Relaxed structures from a DFT study of Rh(acac)(cod) adsorbed on Rh(211) precovered with 4.5 Si per nm²

They can include metastable forms and reference structures, such as a clean host or a free molecule. Learned potentials proposed many of the starting structures, and made any amorphous part.

A slab (C13H19O2Rh121Si8), relaxed in rev-vdW-DF2 with the first 60 atoms held:
163
Lattice="13.4753 0 0 -2.6951 13.2031 0 0 0 27.5" pbc="T T F"
Rh 6.738 0 6
Rh -0.27 1.32 6
Rh 6.199 2.641 6
Rh -0.808 3.961 6
Rh 5.66 5.281 6
Rh -1.347 6.601 6
Rh 5.121 7.922 6
Rh -1.887 9.242 6
Rh 4.582 10.562 6
Rh -2.426 11.883 6
Rh 2.156 0.44 6.778
Rh 8.624 1.76 6.778
Rh 1.617 3.081 6.778
Rh 8.085 4.401 6.778
Rh 1.078 5.721 6.778
Rh 7.546 7.042 6.778
Rh 0.539 8.362 6.778
Rh 7.007 9.682 6.778
Rh 0 11.002 6.778
Rh 6.468 12.323 6.778
Rh 11.05 0.88 7.556
Rh 4.043 2.2 7.556
Rh 10.511 3.521 7.556
Rh 3.504 4.841 7.556
Rh 9.972 6.161 7.556
Rh 2.965 7.482 7.556
Rh 9.433 8.802 7.556
Rh 2.426 10.122 7.556
Rh 8.894 11.443 7.556
Rh 1.887 12.763 7.556
Rh 0 0 8.334
Rh 6.468 1.32 8.334
Rh -0.539 2.641 8.334
Rh 5.929 3.961 8.334
Rh -1.078 5.281 8.334
Rh 5.39 6.601 8.334
Rh -1.617 7.922 8.334
Rh 4.851 9.242 8.334
Rh -2.156 10.562 8.334
Rh 4.312 11.883 8.334
Rh 8.894 0.44 9.112
Rh 1.887 1.76 9.112
Rh 8.355 3.081 9.112
Rh 1.347 4.401 9.112
Rh 7.816 5.721 9.112
Rh 0.808 7.042 9.112
Rh 7.277 8.362 9.112
Rh 0.27 9.682 9.112
Rh 6.738 11.002 9.112
Rh -0.269 12.323 9.112
Rh 4.312 0.88 9.89
Rh 10.78 2.2 9.89
Rh 3.773 3.521 9.89
Rh 10.241 4.841 9.89
Rh 3.234 6.161 9.89
Rh 9.702 7.482 9.89
Rh 2.695 8.802 9.89
Rh 9.163 10.122 9.89
Rh 2.156 11.443 9.89
Rh 8.624 12.763 9.89
Rh 13.182 1.335 10.595
Rh 6.189 2.623 10.595
Rh 12.645 3.963 10.581
Rh 5.636 5.284 10.599
Rh 12.114 6.587 10.611
Rh 5.112 7.92 10.621
Rh 11.58 9.236 10.589
Rh 4.574 10.559 10.629
Rh 11.036 11.88 10.581
Rh 4.022 13.2 10.592
Rh 2.124 0.432 11.444
Rh 8.592 1.759 11.426
Rh 1.588 3.074 11.432
Rh 8.052 4.399 11.431
Rh 1.053 5.724 11.434
Rh 0.533 8.357 11.447
Rh -0.021 10.994 11.449
Rh 6.442 12.313 11.424
Rh 7.523 7.045 11.47
Rh 6.989 9.668 11.472
Rh 11.037 0.884 12.184
Rh 4.019 2.181 12.175
Rh 10.472 3.542 12.221
Rh 3.487 4.845 12.18
Rh 9.943 6.179 12.205
Rh 2.958 7.489 12.223
Rh 9.418 8.797 12.215
Rh 2.42 10.111 12.207
Rh 8.87 11.434 12.211
Rh 1.875 12.749 12.185
Rh 13.466 0.017 12.906
Rh 12.92 2.683 12.928
Rh 5.918 3.938 12.919
Rh -1.613 7.912 12.94
Rh -2.154 10.559 12.904
Rh 6.478 1.281 12.982
Rh 12.378 5.239 12.954
Rh 5.437 6.605 13.009
Rh 4.912 9.238 13.048
Rh 4.32 11.936 12.966
Rh 8.928 0.469 13.733
Rh 1.326 4.404 13.724
Rh 8.304 3.072 13.833
Rh 7.795 5.695 13.792
Rh 6.703 11.054 13.817
Rh 1.775 1.749 13.892
Rh 0.771 7.006 13.862
Rh 0.235 9.665 13.875
Rh -0.379 12.303 13.879
Rh 7.331 8.42 14.014
Rh 3.714 3.483 14.448
Rh 4.219 0.842 14.454
Rh 10.792 2.224 14.467
Rh 2.098 11.461 14.47
Rh 8.712 12.828 14.542
Rh 10.206 4.865 14.553
Rh 3.277 6.12 14.559
Rh 2.738 8.805 14.58
Rh 9.301 10.195 14.556
Rh 9.848 7.542 14.765
Si 13.035 1.447 14.928
Si 5.879 2.46 14.908
Si 5.477 5.103 14.947
Si 12.107 6.457 14.894
Si 11.56 9.239 14.925
Si 4.299 10.672 14.901
Si 10.953 11.936 14.945
Si 4.886 7.792 15.014
C 7.157 8.347 16.133
Rh 7.162 3.882 16.208
O 8.971 5.315 16.299
O 5.954 7.581 16.335
H 7.627 1.083 16.377
C 8.497 7.791 16.502
H 9.48 2.524 16.707
C 9.252 6.573 16.678
H 6.046 10.165 16.651
H 7.806 10.359 16.745
C 6.978 9.65 16.917
H 9.015 8.57 17.073
C 7.542 1.802 17.202
C 8.641 2.62 17.414
H 4.532 2.083 17.548
H 4.744 4.447 17.469
H 11.082 5.881 17.612
C 5.614 3.884 17.829
C 10.297 6.629 17.787
H 10.762 7.62 17.874
H 6.935 9.399 17.994
H 6.121 0.48 18.097
H 6.668 5.712 18.102
C 5.292 2.47 18.247
C 6.495 1.503 18.258
C 6.722 4.628 18.252
H 9.74 4.083 18.461
C 8.935 3.371 18.681
H 9.804 6.396 18.747
H 6.982 1.507 19.246
H 4.806 2.485 19.242
C 7.724 4.128 19.277
H 9.342 2.669 19.434
H 8.099 4.99 19.849
H 7.198 3.489 20.003

A slab (C13H19O2Rh121Si8), relaxed in rev-vdW-DF2 with the first 60 atoms held:
163
Lattice="13.4753 0 0 -2.6951 13.2031 0 0 0 27.5" pbc="T T F"
Rh 6.738 0 6
Rh -0.27 1.32 6
Rh 6.199 2.641 6
Rh -0.808 3.961 6
Rh 5.66 5.281 6
Rh -1.347 6.601 6
Rh 5.121 7.922 6
Rh -1.887 9.242 6
Rh 4.582 10.562 6
Rh -2.426 11.883 6
Rh 2.156 0.44 6.778
Rh 8.624 1.76 6.778
Rh 1.617 3.081 6.778
Rh 8.085 4.401 6.778
Rh 1.078 5.721 6.778
Rh 7.546 7.042 6.778
Rh 0.539 8.362 6.778
Rh 7.007 9.682 6.778
Rh 0 11.002 6.778
Rh 6.468 12.323 6.778
Rh 11.05 0.88 7.556
Rh 4.043 2.2 7.556
Rh 10.511 3.521 7.556
Rh 3.504 4.841 7.556
Rh 9.972 6.161 7.556
Rh 2.965 7.482 7.556
Rh 9.433 8.802 7.556
Rh 2.426 10.122 7.556
Rh 8.894 11.443 7.556
Rh 1.887 12.763 7.556
Rh 0 0 8.334
Rh 6.468 1.32 8.334
Rh -0.539 2.641 8.334
Rh 5.929 3.961 8.334
Rh -1.078 5.281 8.334
Rh 5.39 6.601 8.334
Rh -1.617 7.922 8.334
Rh 4.851 9.242 8.334
Rh -2.156 10.562 8.334
Rh 4.312 11.883 8.334
Rh 8.894 0.44 9.112
Rh 1.887 1.76 9.112
Rh 8.355 3.081 9.112
Rh 1.347 4.401 9.112
Rh 7.816 5.721 9.112
Rh 0.808 7.042 9.112
Rh 7.277 8.362 9.112
Rh 0.27 9.682 9.112
Rh 6.738 11.002 9.112
Rh -0.269 12.323 9.112
Rh 4.312 0.88 9.89
Rh 10.78 2.2 9.89
Rh 3.773 3.521 9.89
Rh 10.241 4.841 9.89
Rh 3.234 6.161 9.89
Rh 9.702 7.482 9.89
Rh 2.695 8.802 9.89
Rh 9.163 10.122 9.89
Rh 2.156 11.443 9.89
Rh 8.624 12.763 9.89
Rh 13.183 1.334 10.595
Rh 6.187 2.638 10.609
Rh 12.648 3.96 10.577
Rh 5.64 5.285 10.618
Rh 12.124 6.588 10.598
Rh 5.111 7.914 10.621
Rh 11.582 9.234 10.584
Rh 4.571 10.562 10.611
Rh 11.034 11.882 10.579
Rh 4.025 13.199 10.573
Rh 2.124 0.436 11.443
Rh 8.589 1.761 11.427
Rh 1.594 3.073 11.436
Rh 1.059 5.722 11.44
Rh -0.032 10.997 11.445
Rh 6.439 12.309 11.428
Rh 8.055 4.416 11.485
Rh 7.528 7.04 11.478
Rh 0.524 8.358 11.453
Rh 6.989 9.661 11.485
Rh 11.036 0.871 12.179
Rh 4.021 2.184 12.184
Rh 10.481 3.521 12.188
Rh 3.497 4.837 12.202
Rh 9.955 6.161 12.198
Rh 2.942 7.487 12.211
Rh 9.423 8.793 12.207
Rh 2.402 10.122 12.185
Rh 8.862 11.43 12.213
Rh 1.865 12.754 12.179
Rh 13.461 0.013 12.906
Rh 6.47 1.267 12.937
Rh 12.923 2.675 12.934
Rh -1.066 5.24 12.93
Rh 11.859 7.91 12.921
Rh 11.311 10.562 12.902
Rh 4.305 11.932 12.947
Rh 5.959 3.942 12.987
Rh 5.449 6.611 13.035
Rh 4.883 9.279 13.001
Rh 8.933 0.446 13.733
Rh 1.334 4.386 13.729
Rh 1.788 1.745 13.884
Rh 8.286 3.017 13.863
Rh 0.718 7.003 13.886
Rh 0.191 9.676 13.878
Rh 6.68 11.045 13.854
Rh -0.378 12.307 13.868
Rh 7.849 5.677 14.036
Rh 7.304 8.421 13.975
Rh 4.257 0.836 14.454
Rh 10.786 2.204 14.454
Rh 3.752 3.448 14.52
Rh 10.311 4.784 14.474
Rh 2.643 8.853 14.526
Rh 2.096 11.462 14.456
Rh 8.71 12.81 14.542
Rh 3.19 6.153 14.572
Rh 9.899 7.484 14.631
Rh 9.303 10.17 14.563
Si 13.039 1.437 14.927
Si 6.024 2.4 14.908
Si 5.3 5.137 14.881
Si 12.066 6.406 14.929
Si 4.732 7.908 14.874
Si 11.534 9.224 14.934
Si 4.329 10.714 14.918
Si 10.953 11.924 14.938
C 7.892 7.062 16.041
C 7.533 5.656 16.125
C 7.051 8.257 16.064
O 5.63 8.053 16.334
O 6.138 5.33 16.377
H 8.904 7.256 16.474
H 8.196 3.712 16.796
H 8.585 9.593 16.831
H 6.942 10.298 16.77
H 9.455 4.979 16.867
H 1.775 5.182 16.856
C 8.38 4.773 17.011
C 7.509 9.379 16.97
H 3.801 4.052 17.317
H 2.885 8.376 17.294
Rh 4.764 6.518 17.536
H 0.97 7.14 17.805
C 2.076 5.284 17.916
C 3.523 4.865 18.005
H 7.355 9.085 18.027
H 8.128 4.972 18.071
C 3.035 7.63 18.087
C 1.833 6.741 18.361
H 1.435 4.583 18.484
H 4.662 8.801 18.83
C 4.091 7.877 18.993
C 4.389 5.121 19.089
H 5.296 4.505 19.15
H 1.571 6.791 19.429
C 3.94 5.772 20.387
C 4.226 7.284 20.377
H 2.869 5.58 20.546
H 5.259 7.46 20.718
H 3.57 7.817 21.091
H 4.466 5.303 21.232
